{"compound": "Y4BiAs3", "space_group": "Pm-3m", "method": "DFT (PBEsol)", "transverse speed of sound in a polycrystal [km/s]": 2.738, "elastic Debye temperature [K]": 307.2}
{"compound": "MgBe2N2", "space_group": "P-3m1", "system": "+0.5% uniaxial strain along [0001]", "method": "TPSS", "energy relative to the unstrained cell [meV/atom]": 0.212, "uniaxial stress, positive in tension [GPa]": 1.903}